Simulation summary

- FeP2O4F4 (space group No. 5): r²SCAN+U mass per unit volume 2.55 g/cm^3, energy relative to competing phases -23 meV atom⁻¹
- cobalt orthovanadate (space group No. 166): PBE+U mass per unit volume 4.55 g/cm^3; vs experiment: Co3V2O8 (Cmce): density 4500 kg/m³, or 4.5 g/cm³
- Ir5Co2Fe (space group No. 139): DFT-r2SCAN mass per unit volume 17.76 g/cm^3, energy relative to competing phases 56 meV atom⁻¹, atomization energy per atom 6.23 eV per atom, N(EF) 0.91 per eV per atom
- Au3P3H4 (space group No. 15): DFT-r2SCAN mass per unit volume 6.52 g/cm^3, energy relative to competing phases -6 meV atom⁻¹, atomization energy per atom 3.08 eV per atom
- Sc3AlC4 (space group Immm): DFT-r2SCAN mass per unit volume 3.77 g/cm^3, atomization energy per atom 6.33 eV per atom, N(EF) 0.22 per eV per atom
- Ti2LiCl6 (space group No. 2): r²SCAN+U+rVV10 mass per unit volume 2.65 g/cm^3
- Al4Mo2Lu (space group No. 139): DFT-r2SCAN mass per unit volume 6.69 g/cm^3, atomization energy per atom 4.69 eV per atom, N(EF) 0.42 per eV per atom
- Ga2InOs (space group No. 136): DFT-r2SCAN mass per unit volume 9.62 g/cm^3, energy relative to competing phases 62 meV atom⁻¹, atomization energy per atom 4.21 eV per atom
- cobalt manganite (space group No. 88): r²SCAN+rVV10 mass per unit volume 5.28 g/cm^3, energy relative to competing phases 13 meV atom⁻¹, atomization energy per atom 5.21 eV per atom
- ScRbO2 (space group No. 194): r²SCAN+rVV10 mass per unit volume 4.67 g/cm^3, energy relative to competing phases -48 meV atom⁻¹, atomization energy per atom 5.69 eV per atom
- SnScCsSe3 (space group No. 63): DFT-r2SCAN mass per unit volume 4.24 g/cm^3, energy relative to competing phases 64 meV atom⁻¹, atomization energy per atom 3.93 eV per atom
- P4TeS4 (space group P1): r²SCAN+D4 mass per unit volume 2.58 g/cm^3
- potassium molybdate (space group No. 122): DFT-r2SCAN mass per unit volume 2.56 g/cm^3, atomization energy per atom 4.91 eV per atom; vs experiment: K2MoO4 (monoclinic, C2/m): density 3.105 g/cm³ (X-ray powder diffraction)
- GdNbN2S (space group Cmcm): DFT-PBE mass per unit volume 6.64 g/cm^3, energy relative to competing phases 52 meV atom⁻¹, atomization energy per atom 6.22 eV per atom, N(EF) 0.13 per eV per atom
- orthorhombic perovskite SRO: DFT-PBE mass per unit volume 6.33 g/cm^3, energy relative to competing phases -5 meV atom⁻¹, atomization energy per atom 5.33 eV per atom, N(EF) 0.33 per eV per atom; vs experiment: density 6.484 g/cm³ (orthorhombic)
- VCrO3 (space group No. 161): DFT-r2SCAN mass per unit volume 5.12 g/cm^3, energy relative to competing phases 10 meV atom⁻¹, N(EF) 0.03 per eV per atom